Computed values

With GGA-PBEsol, we obtain for CdHfO3 in R3c a static relative permittivity of 24.9. Calculations on TaNbCP in P-6m2 with GGA-PBE (remark: without LO-TO splitting) yield a highest Γ-point phonon frequency of 542 cm-1. Calculations on TaNb3N4 in C2 with PET-OMAD-S (machine-learned potential) yield a VRH shear modulus G of 189.6 GPa, a Young's modulus (Voigt–Reuss–Hill average) of 469.9 GPa, a highest phonon frequency at q = 0 for the cell used in the calculation of 544.3 cm-1, a formation energy referenced to the I41md phases of NbN and TaN of -4.401 meV per atom, a ν (Hill average) of 0.239 and a longitudinal wave velocity of the polycrystalline aggregate of 7.426 km s⁻¹. With WC, we obtain for a L12 PdNi3(111) slab (4.2 Å thin film) (remark: doubtful: it includes the strain energy of another functional's geometry) a surface energy per unit area of 2.22 J m-2. Calculations on In at the Ag position (InAg) in AgMo2KC2 in No. 187 (1/4 substitution) with MACE-MPA-0 (machine-learned potential) yield a substitution energy of -0.63 eV. With HSE, we obtain for a Hg2CdS3(11-20) slab in No. 156 (8.5 Å thin film) a valence band maximum below the vacuum level of 6.32 eV. Calculations on the (010) surface of TiIrSi2 in P21/m (6.0 Å film) with GGA-PBE yield a density of states within about 0.2 eV of the Fermi energy of 0.702 states/eV per atom. With r²SCAN, we obtain for NiSi2 in No. 225 a density of states within about 0.4 eV of the Fermi energy of 0.265 states/eV per atom. Calculations on TiHf5N6 in No. 164 with GGA-PBE yield a heat of formation of -1.74 eV per atom. Calculations on the neutral P vacancy (VP) in Ca3PI3 in No. 214 (pure-element reservoirs, 28-atom supercell) with rVV10 (remark: doubtful: it includes the strain energy of another functional's geometry) yield a formation enthalpy of 4.46 eV. With GGA-PBE, we obtain for RbCsO6Cl2 in No. 160 a VRH shear modulus G of 4.88 GPa, a Young's modulus (Voigt–Reuss–Hill average) of 12.37 GPa, a C11 of 27.69 GPa, a C12 of 10.43 GPa, a C13 of 8.90 GPa and a C33 of 5.91 GPa. With GGA-PBEsol, we obtain for the (100) surface of Co2NiSi6 in I4/mmm (3.8 Å film) (remark: doubtful) a density of states within about 0.2 eV of the Fermi energy of 0.512 states/eV per atom. With AM05, we obtain for TaMo4 in I4/m (remark: doubtful: it includes the strain energy of another functional's geometry) a heat of formation of -0.10 eV per atom. Calculations on ordered Al0.75In0.25 in No. 139 with PET-MAD-S 1.6 (machine-learned potential) yield a bulk elastic modulus of 76 GPa. With vdW-DF-C09, we obtain for Al2Bi2Cu2S3Cl8 in No. 176 a hole effective mass m_h* harmonically averaged over directions of 0.466 mₑ. With r²SCAN, we obtain for Ga at the Hg position (GaHg) in ordered Cd0.75Hg0.25S in No. 38 (1/4 substitution) a unit cell dimension a of 4.194 Å, a b of 8.300 Å, a cell parameter along the c axis of 11.70 Å, an avg. dopant–NN distance (4 neighbors) of 2.315 Å and a volume change per atom of -0.681 %.